## α-cristobalite SiO<sub>2</sub>(101) with OSiMe3 and OH coverages of 2.4 and 2.4 nm⁻², C atom (in C5H2F6O2; bonded to 2 C and O) of reacted hexafluoroacetylacetone (enol) (turned into C6H5F6O2 (with CH3 from the slab, on Si)), coverage 0.61 per nm²
PBEsol ΔSCF on r2SCAN+rVV10 geometries results
remark: its lab check passed, but had no case like this; one of several forms of this termination; other products may be lower
C 1s XPS peak position on a binding-energy scale zeroed at the adsorbate-free surface's vacuum level and calibrated with one measured line: 291.74 eV